Formula	Symmetry	System	Method	Surface energy [J/m2]
LaSr$_{2}$SbO$_{6}$ (001) surface	P2$_{1}$/c	-	DFT (r2SCAN)	1.06
TiIn	P4/mmm	(100) surface	DFT (r2SCAN)	1.29
Sn$_{2}$Ga$_{2}$O$_{7}$ (11-1) surface	C2/c	-	DFT (r2SCAN)	1.04
In$_{5}$Cu$_{2}$Ti$_{4}$ (10-2) surface	P2/m	-	DFT (r2SCAN)	1.23
calcium monosulfide (CaS)	F-43m	(210) surface	DFT (r2SCAN)	0.73
CoFe$_{3}$ (311) surface	P4/mmm	-	DFT (r2SCAN)	2.81
Pd$_{6}$B (13-3) surface	C2/c	-	DFT (r2SCAN)	1.64
Li$_{2}$BF$_{5}$ (110) surface	I4$_{1}$/amd	-	DFT (r2SCAN)	0.38
PtW (110) surface	Fd-3m	-	DFT (r2SCAN)	2.35
Tc$_{2}$N (0001) surface	P6$_{3}$/mmc	-	DFT (r2SCAN)	1.63
chalcopyrite CdGeAs2	I-42d	(100) surface	DFT (r2SCAN)	0.67
Cu$_{2}$AgSbSe$_{4}$ (211) surface	I-4	-	r2SCAN+rVV10	0.43
Ti$_{2}$ZrS (131) surface	Cmcm	-	DFT (r2SCAN)	1.92
Ga$_{4}$Rh$_{5}$Fe (001) surface	P4/mmm	-	r2SCAN+rVV10	1.99
CaGa2S4	P21/c	(111) surface	DFT (r2SCAN)	0.48
ordered Hf$_{0.25}$Zr$_{0.75}$ (10-11) surface	P6$_{3}$/mmc	-	DFT (r2SCAN)	1.91